Calculated properties

| crystal | space group | case | theory | remark | highest zone-center phonon frequency [cm-1] |
|---|---|---|---|---|---|
| Ta2WMoC4 | P3m1 | - | DFT (PBEsol) | without LO-TO splitting | 688 |
| Mg₂Pd₂Ga | Immm | - | PET-OMat-S (machine-learned potential) | without LO-TO splitting | 273 |
| HfPt₂Au | I4/mmm | - | HSE06 hybrid DFT | without LO-TO splitting | 149 |
| NiAs-type IrSb | - | +3.6% axial strain along [11̄00] at fixed cross-section | HSE06 hybrid DFT | without LO-TO splitting | 181 |
| NbSn₃S₈ | P3̄m1 | - | r2SCAN+rVV10 | without LO-TO splitting | 341 |
| K₃Ta₂SbO₉ | P3̄m1 | - | r2SCAN meta-GGA | without LO-TO splitting | 905 |
| CaCdAl₄ | F4̄3m | - | DFT (PBEsol) | without LO-TO splitting | 374 |
| CsNaSe | P42/mmc | - | r2SCAN meta-GGA | without LO-TO splitting | 140 |
| CaPb2SnTe4 | P4/mmm | -1.2% biaxial strain in the (001) plane | r2SCAN meta-GGA | without LO-TO splitting | 161 |
| Hg₂SnSiAs₄ | I4̄ | (001) plane strained biaxially by +1% | r2SCAN meta-GGA | without LO-TO splitting | 358 |
| CuNbO3 | C2/m | -1% biaxial strain in the (001) plane | HSE06 hybrid DFT | without LO-TO splitting | 925 |
| Y₂LuAlO₆ | R3̄ | - | PET-OMat-S (machine-learned potential) | without LO-TO splitting | 662 |
| Sb₄TeSe₅ | Cm | - | rVV10 | without LO-TO splitting | 186 |
| Ga₄Al₃P₃Sb₄ | R3m | [0001]–[11̄00] shear strain: +2.25% | r2SCAN meta-GGA | without LO-TO splitting | 434 |
| HfSn₂S₆ | P3̄1m | at the lattice parameters of HfTi₂S₆ | r2SCAN+D3(BJ) | without LO-TO splitting | 371 |
| Co₂Si | Fm3̄m | (001) plane strained biaxially by -1% | HSE06 hybrid DFT | doubtful; without LO-TO splitting | 440 |